formula	space group	theory	remark	result
orthorhombic Pd3P	Pnma, No. 62	rev-vdW-DF2	not checked against measurements; counts from a falsely ferromagnetic state of an element	enthalpy of formation at 298 K from solid Pd and black phosphorus (harmonic approximation) -0.467 eV/atom
tetragonal Hf2Si	I4/mcm, No. 140	RPBE//rev-vdW-DF2	-	formation enthalpy at 298 K including harmonic vibrational contributions -0.722 eV/atom
cubic Ni4N	-	RPBE//rev-vdW-DF2	not checked against measurements	harmonic-phonon reaction enthalpy for formation from solid Ni and N2 gas (298 K, 1 bar) 0.163 eV/atom
cubic Sc2O3	-	RPBE//rev-vdW-DF2	not checked against measurements	harmonic-phonon reaction enthalpy for formation from solid Sc and O2 gas (298 K, 1 bar) -3.344 eV/atom
rhombohedral Nb6Zn7	R-3m, No. 166	r2SCAN+rVV10//rev-vdW-DF2	not checked against measurements	formation enthalpy at 298 K including harmonic vibrational contributions -0.213 eV/atom
monoclinic V7Al45	C2/m, No. 12	RPBE//rev-vdW-DF2	-	formation enthalpy at 298 K including harmonic vibrational contributions -0.149 eV/atom
hexagonal ZrCl3	P6_3/mcm, No. 193	r2SCAN+rVV10//rev-vdW-DF2	not checked against measurements; has imaginary modes; open d shells are described poorly without a U	harmonic-phonon reaction enthalpy for formation from solid Zr and Cl2 gas (298 K, 1 bar) -2.094 eV/atom
Mo4P3	Pnma	optB88-vdW//rev-vdW-DF2	not checked against measurements	enthalpy of formation at 298 K from solid Mo and black phosphorus (harmonic approximation) -0.522 eV/atom